Within r2SCAN, ZrNbRu2Si2 in Pm is found to have a volume of 15.3 Å³ per atom.